the study of adsorption in HSE06 (starting from r2SCAN's structures) gives the (131) MgCd2O3 surface [C2/m, No. 12] (remark: at this coverage) a HSE06 adsorption energy of H of -0.21 eV.
the study of adsorption in HSE06 (starting from r2SCAN's structures) gives the (100) CuTaN2 surface [Pna2_1, No. 33] (slab: large) a HSE06 adsorption energy of H of -0.59 eV.
the study of adsorption in HSE06 (starting from r2SCAN's structures) predicts that the (10-1) Cs3InO3 surface [P-1, No. 2] (remark: at this coverage) has a HSE06 adsorption energy of H of -0.07 eV.
the study of adsorption in HSE06 (starting from r2SCAN's structures) predicts that the (001) mullite-type Bi2Al4O9 surface has a HSE06 adsorption energy of H of 0.32 eV.
the study of adsorption in HSE06 (starting from r2SCAN's structures) predicts that the (0001) Pd4Sb surface [R-3m, No. 166] has a HSE06 adsorption energy of H of -0.54 eV, a HSE06 adsorption energy of S of -0.19 eV and a HSE06 adsorption energy difference ΔE_H* − ΔE_S* of -0.35 eV.
the study of adsorption in HSE06 (starting from r2SCAN's structures) predicts that the (10-14) Hf2CN surface [R-3m, No. 166] has a HSE06 adsorption energy of H of 0.22 eV, a HSE06 adsorption energy of N of 0.21 eV and a HSE06 adsorption energy difference ΔE_H* − ΔE_N* of 0.01 eV.
the study of adsorption in HSE06 (starting from r2SCAN's structures) gives the (110) chalcopyrite BeSiAs2 surface (slab: large) a HSE06 adsorption energy of H of -0.37 eV.
the study of adsorption in HSE06 (starting from r2SCAN+rVV10's structures) predicts that the (100) Sr4Sb2S surface [I-42d, No. 122] (slab: large) (remark: at this coverage) has a HSE06 adsorption energy of H of 0.52 eV.
the study of adsorption in HSE06 (starting from r2SCAN+rVV10's structures) gives the (102) CdIn2GeP4 surface [I-42m, No. 121] (slab: large) a HSE06 adsorption energy of H of -0.27 eV.
the study of adsorption in HSE06 (starting from r2SCAN's structures) gives the (001) UAl2Si surface [P4/mmm, No. 123] a HSE06 adsorption energy of H of -0.08 eV.